Simulation summary

beta-gallium(III) oxide, (Zn(Ga) + Li(Ga)) complex, charge 0, spin 1/2, on the Ga site with 4 O at a mean 1.84 Å and the Ga site with 4 O at a mean 1.84 Å, about C1 symmetry, nucleus: Ga with 6 O at 1.94 to 2.09 Å, 1.98 Å from the atom with the most spin / PBEsol on HSE06 geometries / ⁶⁹Ga quadrupole coupling constant: 12.0 MHz / Voronoi spin population of the atom: -0.003 electrons